Computed values

transition-state theory on rev-vdW-DF2//r²SCAN+rVV10 run on bare InP(110), etch step *PH + HCl(g) → Cl (on 1 In) + *PH-H (HCl splitting its H-Cl bond; once the site has reacted with 1 HCl), 1.47 nm² cell (remark: not checked against measurements; a barrierless path may exist) finished: log10 of the elementary-step rate per free surface site in s⁻¹ from the gas at p = 1 Torr and T = 250 °C = 3.5, log10 of the elementary-step rate per free surface site in s⁻¹ from the gas at p = 1 Torr and T = 600 °C = 3.4, log10 k (k in s⁻¹, reaction from the adsorbed state, 25 °C) = 0.3, log10 k (k in s⁻¹, reaction from the adsorbed state, 250 °C) = 5.8, log10 k (k in s⁻¹, reaction from the adsorbed state, 600 °C) = 8.8
ωB97M-V with measured sublimation enthalpies and rev-vdW-DF2's formation energy of the solid run on reaction TiCpCl3(g) + 7/2 SiH3N(CH3)2(g) → TiSi2(s) + CpH(g) + 7/2 CH3NCH2(g) + 3/2 SiCl2(g) + 13/2 H2(g) (remark: this method missed its lab check) finished: enthalpy of reaction at 298 K = 6.71 eV
r2SCAN run on additional platinum atom in the amorphous ZrB2 matrix, starting positions at the largest voids, after relaxation, mean over sites (remark: a learned potential made the glass) finished: QTAIM charge of Pt at the equilibrium position = -1.24 e, QTAIM atomic volume of Pt at the equilibrium position = 20.4 Å³, local magnetic moment of Pt in the relaxed position = 0 μ_B, minimum interatomic distance to Pt at its resting site = 2.17 Å
r²SCAN-D4//ωB97X-D3(BJ) run on intermediate of the gas-phase protolysis Ru(Me-amd)2(CO)2 + HCl → Ru(Me-amd)Cl(CO)2 + HMe-amd, singlet, whose only reacting bonds are the old Ru-N and the new H-N; HMe-amd: N,N'-dimethylacetamidine, Me-amd: N,N'-dimethylacetamidinate (remark: not checked against measurements) finished: 298 K enthalpy referenced to the isolated reactants = -41.2 kJ/mol
r²SCAN+rVV10 run on Mo(110) (clean surface), F atom (in C2H6FSi; bonded to Si, and to Mo of the surface) of reacted SiMe3F (split into C2H6FSi (on Mo) and CH3 (on Mo)), coverage = 0.89/nm2 (remark: other products may be lower) finished: bonded F–Si distance = 1.70 Å, bond length between adsorbate F and surface Mo = 2.32 Å, vertical offset Δz from the highest non-H atom of the pre-adsorption surface = 2.3 Å
LDA run on bilayer of GaSe-type GaInS2 (S-In-Ga-S from the bottom) on SnS2 in AbC CbbC stacking, anion positions in capital letters, lowest plane first, strained to remove the lattice mismatch (remark: not checked against measurements) finished: energy relative to AbC AccA stacking = 66.82 meV per unit cell, perpendicular distance between facing atomic planes of neighbouring layers = 3.599 Å, electrostatic potential difference (vacuum above minus vacuum below) = 384.7 mV
r2SCAN run on Ta4N3 (I4/mmm), Sc on Ta's site, vacancy-ordered rock-salt structure, the lowest of the inequivalent sites finished: QTAIM atomic charge q(Sc) = 1.66 e, local magnetic moment on Sc = 0 μ_B, V_rel = 1.2 Å³, shortest scandium-nitrogen distance = 2.19 Å
r2SCAN run on amorphous In-Ga oxide (In:Ga = 3:1), Ga atom (bonded to 4 O at 1.82 to 1.90 Å), defect-free, quenched sample 5 (remark: such values missed their lab check; a learned potential made the glass) finished: nuclear quadrupole coupling constant C_Q of ⁷¹Ga = -10.2 MHz, η (EFG) = 0.76
r²SCAN+rVV10 run on a 6-atom Mg cluster on Ta(110), lowest heaped or upright form finished: shortest Mg-Mg distance in the cluster = 2.89 Å, d_min to surface Ta = 2.89 Å, total Bader charge of the cluster = 4.28 e, net spin magnetization of the cluster by Hirshfeld partitioning = 0.0 μ_B, cluster/support interaction energy with the isolated cluster kept at its adsorbed geometry (positive for attraction) = 10.54 eV
HSE06 on r²SCAN geometries run on a-In–Ga–Zn–O with cation ratio In:Ga:Zn = 3:2:1, O atom (bonded to 2 In and 1 Ga at 1.85 to 2.15 Å), sample 7, generated by quenching, no defect introduced (remark: such values missed their lab check; a learned potential made the glass) finished: ¹⁷O QCC (C_Q) = 5.93 MHz
PBEsol run on perovskite SrHfO3 with 1 Zn for Hf and 2 La for Sr in 8 formula units, lowest arrangement found, stress-free, space group P1, pseudocubic axes a ≤ b ≤ c, single domain at 0 K and fixed strain (remark: the same calculation in r2SCAN+rVV10 missed its lab check) finished: average static dielectric constant = 29.5, static dielectric constant along a = 30.1, b-axis static k value = 29.1, εc(0) = 29.2
RPBE//r²SCAN+rVV10 run on hydroxylated m-HfO2(-111) slab carrying 2.3 terminal OH and 2.3 bridging OH groups per square nanometre, reaction O-H* + SnBr4 → O-SnBr3* + HBr (first ligand exchange), A_cell = 1.31 nm² (remark: not checked against measurements) finished: reactant adsorption energy (negative if bound) = 0.08 eV, net energy change from isolated reactants to isolated products = 1.16 eV, overall reaction energy at the most favourable site found (isolated reactants → isolated products) = 0.81 eV, relative energy of the adsorbed product state before desorption (separated reactants = 0) = 1.15 eV, ΔE_des (gaseous product) = 0.01 eV
r²SCAN+rVV10 run on Pca2₁ ZrO2 with Ba on 6.25% and Nb on 12.5% of the cation sites, 0 GPa, Zr26Nb4Ba2O64 quasirandom supercell, single configuration finished: effective coordination of O atoms = 3.1, mean O bond length = 2.129 Å
PBE0-D3(BJ)//ωB97X-D3(BJ) run on bimolecular gas-phase exchange SiH2(OCH3)2 + AlH3 → SiH3OCH3 + AlH2(CH3O) (remark: not checked against measurements; the saddle lies below the separated products) finished: activation enthalpy at 298 K relative to the separated reactants on the singlet surface = -60.2 kJ/mol
r²SCAN+rVV10 + harmonic transition-state theory on rescaled r²SCAN geometries and vibrations run on hexagonal tantalum disilicide (TaSi2) (P6222, no. 180), migration of the oxygen interstitial, fastest diffusion direction, in the (001) plane, p(H2O) = p(H2) = 1 bar, assuming a dilute solution and no compound formation (remark: not checked against measurements; reaching this path from the most stable site may cost more) finished: common logarithm of the permeability coefficient in atoms per metre per second at 100 °C = -15.4, common logarithm of the permeability coefficient in atoms per metre per second at 400 °C = 0.4, common logarithm of the permeability coefficient in atoms per metre per second at 800 °C = 7.8
r²SCAN+rVV10 run on bare α-Al2O3(1-102), etch step PF3(g) → F (on 1 Al) + PF2 (on 2 Al and 1 O) (PF3 breaking its P-F bond), 1.22 nm² cell (remark: charges from the smooth valence density) finished: combined Bader charge of the atoms originally in the gas phase, with the products still adsorbed = -0.19 e
rev-vdW-DF2 run on H-covered In0.5Ga0.5P(001)-2×2, band of the bend of PH bonded to Ga, In and P (the lower in wavenumber of 2 such; one mode per cell) at the reacting site before the step Zn(CH3)2(g) + H* → ZnCH3* + CH4(g) (at a surface P atom; with one H on each dimer), 1.3 nm² cell (remark: not checked against measurements) finished: IR intensity per cell with the field normal to the surface = 0.0 km/mol
HSE06 run on O at an interstitial site near the interface between (11-20)-oriented 4H-SiC and its SiO2 overlayer, amorphous SiO2 layer, 0.6 Å away from interface 1, bonded to 2 silicon atom(s) when the charge is +2 and 2 when it is -2 (remark: one site in one model; the defect moves or rebonds away from this site) finished: net spin magnetic moment in charge state 0 = 0.00 μ_B, length of the shortest bond formed by the O atom, with Si, charge state 0 = 1.623 Å, IAO charge of the O atom, charge state 0 = -0.89 e
r²SCAN-D4//ωB97X-D3(BJ) run on gas-phase ion-pair formation e⁻ + MoCl4(thf)2 → MoCl4(thf)⁻ + THF⁺ + e⁻, thf: tetrahydrofuran (remark: not checked against measurements) finished: thermodynamic threshold energy at 0 K = 7.27 eV
r²SCAN on r²SCAN+rVV10 geometries run on As2Se3 glass, reaction Se-Se + H2O → Se-OH + H-Se of one molecule with one Se-Se bond, avg. over 3 typical bond sites (remark: barely checked against measurements; a learned potential made the glass; probably about 0.2 eV too low, to judge by coupled cluster on molecules; many such bonds gave no path) finished: energy of the activated complex relative to the free gas and the bare glass = 1.87 eV, activation energy relative to the molecule's lowest-energy state next to the bond = 2.09 eV
r²SCAN+rVV10 run on (101) α-cristobalite SiO2 bearing 4.9 NH2 groups per nm², etch step (*O)3SiF + HF(g) + HF(g) → (*O)2SiF2 + *OH + HF(g) (HF breaking the Si-O back bond, with a second HF as the proton's relay), A_cell = 1.63 nm² (remark: not checked against measurements; the surface is metastable, as it has a lower form) finished: coadsorption energy E_coads of both reactant molecules (negative = bound) = -1.40 eV, net energy change from isolated reactants to isolated products = 0.16 eV, ΔE_rxn (separated reactants → separated products, best site found) = -0.51 eV, relative energy of the adsorbed product state (separated reactants = 0) = -0.45 eV
rev-vdW-DF2 run on reaction Al(CH3CH(CH2)CH3)2(acac)* → Al(CH3CH(CH2)CH3)(acac)* + CH3CH(CH2)CH3* on Al-terminated NiAl(100), acac: acetylacetonate (remark: this method missed its lab check) finished: barrier height from the adsorbed reactant to the transition state = 0.43 eV, saddle-point energy with respect to the gaseous reactant = -3.01 eV
ωB97M-V/SMD//B3LYP-D4 with 12 explicit outer waters run on [Fe(C6H4O2)3]³⁻ in aqueous solution, octahedral, sextet, ligand bound by 6 phenolic O; ligand, in any protonation state: catecholate finished: total charge on the outer waters from IAO population analysis = -0.75 e
rev-vdW-DF2 on r²SCAN+rVV10 geometries run on Si2N2O glass, reaction Si-O + H2S → Si-SH + H-O of one molecule with one Si-O bond, lowest obtained in a survey of bonds of the same type (remark: barely checked against measurements; a learned potential made the glass; probably about 0.2 eV too low, to judge by coupled cluster on molecules; the attacked bond doesn't fully break) finished: energy of the activated complex relative to the free gas and the bare glass = 0.61 eV